bare Pd(111) slab, surface Pd atom (bonded to H and 9 Pd; level with the adsorbate-free surface's top heavy atom; one of 6 alike) beside reacted GeH4 (split into GeH (on Pd) and 3 × H (on Pd)), adsorption density 0.95 nm⁻² by PBEsol ΔSCF on r2SCAN+rVV10 geometries (remark: its lab check passed, but had no case like this; other products may be lower) -> Pd 3d5/2 core-level binding energy (CLBE, Fermi-level reference, aligned to one measured peak) 335.05 eV, Pd 3d5/2 core-level shift with respect to the substrate line -0.03 eV